Computed values

formula	space group	system	method	remark	result	lab value
Mg₂NiCr₃S₈ (magnesium nickel chromium sulfide)	#166	-	r2SCAN	-	root mean square atomic displacement (S, ∥ c, 298 K) 0.096 Å; √⟨u_⊥c²⟩ of S at 298 K 0.095 Å	-
orthorhombic BeSiN₂	#33	-	r2SCAN	-	effective longitudinal optical phonon frequency 128 meV	-
CrPSe₄	#12	-	r²SCAN+rVV10	-	slope of ω(P) for the highest-energy phonon 1.7 cm-1/GPa; mode Grüneisen parameter of the highest-frequency phonon 0.09; lowest Grüneisen parameter among modes from 50 cm-1 upward 0.05; bulk modulus (K) 25 GPa	-
Cu2MgSiTe4	I-42m	holes	r²SCAN with spin–orbit coupling	The undoped crystal's own electrons and holes change the coefficient by 10 μV/K or more up to 10¹⁸ per cm³ at 900 K, and the second set's often at heavier doping and lower temperature too. Those values hang on the gap, and on giving electrons and holes the same relaxation time. r2SCAN usually makes a gap too narrow. HSE06 gives these bands a gap of 1.37 eV	maximum power factor per unit relaxation time (PF/τ) for Seebeck magnitudes ≥ 100 μV/K at 600 K 20 ×10¹⁰ W/(m K² s)	-
Na₂Ba₂B₁₀O₁₇(OH)₂	#5	electrons	r²SCAN with spin–orbit coupling	-	absolute Seebeck coefficient S(T = 600 K) at doping level N = 1e+18 cm⁻³ -529 μV K⁻¹; absolute Seebeck coefficient S(T = 600 K) at doping level N = 1e+19 cm⁻³ -332 μV K⁻¹; absolute Seebeck coefficient S(T = 600 K) at doping level N = 1e+20 cm⁻³ -151 μV K⁻¹; absolute Seebeck coefficient S(T = 600 K) at doping level N = 1e+21 cm⁻³ -36 μV K⁻¹	-
CrSnO₄ (chromium tin oxide)	#12	at T = 300 K	r²SCAN+U	-	percentage ratio of third-order to harmonic forces under classical thermal sampling 13; percentage share of four-phonon interactions in the scattering of heat-conducting phonons 3; percentage of lattice thermal conductivity from wave-like tunnelling 1	-
SrYAgTe₂S	#63	-	r²SCAN+rVV10	-	RMS atomic displacement (Ag, a axis, 298 K) 0.130 Å; root mean square displacement (RMSD) of Ag along the crystallographic b axis at 298 K 0.120 Å; root mean square atomic displacement (Ag, ∥ c, 298 K) 0.119 Å; RMS atomic displacement (Sr, a axis, 298 K) 0.106 Å; root mean square displacement (RMSD) of Sr along the crystallographic b axis at 298 K 0.112 Å; root mean square atomic displacement (Sr, ∥ c, 298 K) 0.112 Å	-
MnPdTeO₆	#163	at T = 300 K	r²SCAN+U	-	frequency ω at which the normalized cumulative κL of 100 nm grains reaches 50% 101 cm-1; frequency ω at which the normalized cumulative κL of 100 nm grains reaches 90% 227 cm-1	-
Ag₂BeSnSe₄ (silver beryllium tin selenide)	#82	-	r²SCAN+rVV10	-	F_vib including zero-point energy at 50 K 29 meV per atom; F_vib including zero-point energy at 100 K 23 meV per atom; F_vib including zero-point energy at 200 K -2 meV per atom; F_vib including zero-point energy at 298 K -37 meV per atom; F_vib including zero-point energy at 600 K -189 meV per atom; F_vib including zero-point energy at 1000 K -448 meV per atom	-
MnAlSi	I4mm	-	r2SCAN	signs depend on the cell's orientation	optical-phonon contribution to the Pockels tensor element r33 -0.47 pm/V; optical-phonon contribution to the Pockels tensor element r51 0.10 pm/V; optical-phonon contribution to the Pockels tensor element r13 -0.04 pm/V	-
rutile GeO₂	-	-	r2SCAN	-	coefficient of thermal expansion (CTE) in the a direction at 300 K 6.9 ×10⁻⁶ K⁻¹; coefficient of linear thermal expansion (CLTE) parallel to b at 300 K 6.9 ×10⁻⁶ K⁻¹; lattice thermal expansion coefficient (1/c)(dc/dT) at 300 K 2.5 ×10⁻⁶ K⁻¹	linear thermal expansion coefficient 7.01 10⁻⁶/K (tetragonal, in the basal plane, 300 K), linear thermal expansion coefficient 1.7 10⁻⁶/K (rutile, along c, 298 K)
CaB₂C₂	#140	-	r2SCAN	-	single-axis rms displacement u_rms (Ca, 298 K) 0.073 Å; single-axis rms displacement u_rms (B, 298 K) 0.065 Å; single-axis rms displacement u_rms (C, 298 K) 0.070 Å	-
ZrTa₃C₄ (zirconium tantalum carbide)	#221	-	PBEsol with spin–orbit coupling	-	room-temperature resistivity 17.0 micro-ohm cm	-
Zn3Se2S	Cc	-	r2SCAN	-	gravimetric heat capacity at constant volume (298 K) 0.362 J/(g K)	-
CrVO4-type InPO₄	-	-	r2SCAN	-	first moment of the normalized indium partial phonon density of states 166 cm-1; first moment of the normalized phosphorus partial phonon density of states 646 cm-1; first moment of the normalized oxygen partial phonon density of states 520 cm-1	-
V(SeO₃)₂	#14	at T = 300 K	r²SCAN+U	-	lattice thermal conductivity along the a axis within a single 100 nm grain 4.4 W/m·K; b-axis lattice thermal conductivity of a single 100 nm grain 2.2 W/m·K; c-axis lattice thermal conductivity of a single 100 nm grain 3.3 W/m·K	-